| formula | space group | theory | calculated band gap [eV] |
|---|---|---|---|
| BaAgO₂ | P4/mmm | HSEsol | 0.0 |